Formula  Space group  Case  Theory  Result
Mg2GeSe4  Pnma  -  G0W0@r²SCAN (with r²SCAN's spin-orbit coupling added)  calculated minimum direct band gap (G0W0+SOC) 3.07 eV; lowest direct bandgap relative to the fundamental bandgap (one-shot GW with spin-orbit interaction) 0.11 eV
La2GaTe  R-3m  point defect Va_Te[0]  r²SCAN+rVV10  M_tot(with vacancy) − M_tot(pristine) 0.00 μB
Nb3Bi  Pm-3n  (221) surface  DFT-r2SCAN  WF 3.8 eV
Sc4C2As  R-3m  -  DFT-r2SCAN  G 41 GPa; E-modulus 106 GPa
Y4AuO4(PO4)3  P1  -  DFT-r2SCAN  calculated VBM–CBM gap 1.2 eV
ZrPd2P2  P-3m1  -  DFT-r2SCAN  G 57 GPa; E-modulus 153 GPa
Mg2AsN3  Cmc21  -  derived from HSE06, and from the study of self-trapping (r²SCAN, with the carrier's self-interaction removed), with any spin-orbit correction  calculated Eg (incl. any SOC shift) − STH level depth 3.20 eV
Ag16PtSn7Te16Se8  Pm  -  DFT-HSE06  calculated VBM–CBM gap 0.3 eV
SrLaGa3  Cmcm  -  r²SCAN+rVV10  net magnetization 0.0 μB/atom
TiCoGe  P-62m  -  DFT-r2SCAN  maximum local magnetic moment 1.18 μB; μ_0M_s 0.00 T; absolute value of the spin polarization at EF 0.00 %; ferromagnetic stabilization energy relative to the lowest competing magnetic order -41 meV per magnetic atom
Nb3N2(10-11) surface  R-3c  -  DFT-r2SCAN  surface formation energy 2.5 J/m2
NaSbBr4  C2/c  point defect Va_Br[0]  r²SCAN+rVV10  M_tot(with vacancy) − M_tot(pristine) 1 μB
La2Pt3GaSi4  Ibam  -  DFT-r2SCAN  average volume per atom 18 Å³ per atom
NbV2O6  P1  -  r²SCAN+U  average volume per atom 11 Å³ per atom
RuIr8As23  Pm  (010) surface  DFT-r2SCAN  surface formation energy 1.2 J/m2
spinel tricobalt tetrasulfide(100) surface  -  -  DFT-r2SCAN  meta-GGA (r2SCAN) adsorption energy for *F 0.621 eV